First-principles data

* CuGaTeS (space group Cc): r2SCAN formation energy -0.50 eV per atom
* In5P4Sb (space group I-4): MACE-MPA-0 (machine-learned potential) formation energy -0.20 eV per atom
* La6CoSn2 (space group P-62m): optB88-vdW (remark: doubtful: it includes the strain energy of another functional's geometry) formation energy -0.46 eV per atom
* SrCaGe2N2 (space group P21/m): HSE06 (remark: doubtful: it includes the strain energy of another functional's geometry) formation energy -0.56 eV per atom
* LiScZrCoCu2Al3 (space group Pm): PBEsol formation energy -0.33 eV per atom
* Sr3Ca3V4O14 (space group Cmmm): HSE06 (remark: doubtful: it includes the strain energy of another functional's geometry) formation energy -2.78 eV per atom
* SrTeO4 (space group Pbcn): r2SCAN formation energy -1.96 eV per atom
* ZnSnPSb (space group Cc): r2SCAN formation energy -0.17 eV per atom
* Tl5Br4I (space group I4/mmm): r2SCAN formation energy -1.02 eV per atom
* BaSrAg2Au2Sn2Se8 (space group P2): LDA (remark: doubtful: it includes the strain energy of another functional's geometry) formation energy -0.60 eV per atom
* RbLiBr2 (space group Immm): r2SCAN formation energy -1.96 eV per atom
* wulfenite (lead molybdate): AM05 (remark: doubtful: it includes the strain energy of another functional's geometry) formation energy -1.79 eV per atom [expt.: formation enthalpy -1051.9 kJ/mol (wulfenite, 298.15 K)]
* Hf5TiC2N4 (space group C2/m): LDA (remark: doubtful: it includes the strain energy of another functional's geometry) formation energy -1.82 eV per atom
* SrAuAg (space group Pnma): SG4 (remark: doubtful: it includes the strain energy of another functional's geometry) formation energy -0.44 eV per atom
* Cd4SSe2Te (space group Amm2): PBEsol formation energy -0.50 eV per atom
* MgSc5Cu6 (space group Immm): r2SCAN+rVV10 (remark: doubtful: it includes the strain energy of another functional's geometry) formation energy -0.24 eV per atom
* Zn3Al3Ga2 (space group R-3m): r2SCAN formation energy 0.07 eV per atom
* ZnInNO (space group Pca21): mBEEF (remark: doubtful: it includes the strain energy of another functional's geometry) formation energy -0.77 eV per atom
* InAl2P2As (space group I-4m2): PBEsol formation energy -0.40 eV per atom
* NbV3B4 (space group Cm): PBEsol formation energy -0.83 eV per atom
* Ru2IrRhCo3 (space group Pm): PET-OMat-S (machine-learned potential) formation energy 0.10 eV per atom
* Ti3Co5Al2 (space group P4/mmm): BEEF-vdW (remark: doubtful: it includes the strain energy of another functional's geometry) formation energy -0.49 eV per atom
* SrAu3Si2 (space group C2/m): r2SCAN+D3(BJ)-ATM+SOC (remark: doubtful: it includes the strain energy of another functional's geometry) formation energy -0.45 eV per atom
* Sc2ZrAl5 (space group I4/mmm): HSE06 (remark: doubtful: it includes the strain energy of another functional's geometry) formation energy -0.51 eV per atom